At the r²SCAN level, La3PdAl3Si2 (space group P31m, #157) shows an electronic density of states near the Fermi level (within about 0.4 eV) of 0.457 states/eV per atom.
At the PET-OMat-S (machine-learned potential) level, a neutral Ti vacancy in TiTaSi4 (space group F222) (36-atom cell, from the pure elements) shows a formation energy of 3.9 eV.
At the GGA-PBEsol level, Zr3GaN2 (space group P63/mmc, #194) shows an electronic density of states near the Fermi level (within about 0.4 eV) of 0.443 states/eV per atom.
According to WC, the (100) surface plane of SrMgIn3 (space group I-4m2, #119) (9.3 Å film) has a WF of 3.3 eV.